DFT results

tysonite-type bismuth(III) fluoride, (0001) facet, film thickness 3.6 Å | r²SCAN+SOC | ionization energy: 8.42 eV
PdPt6V [P4/mmm], neutral Pt vacancy (next to 8 Pt and 4 V), simulation box of 32 atoms | r²SCAN+rVV10 | D(E) averaged from about 0.4 eV below to about 0.4 eV above E_F: 0.945 states/eV per atom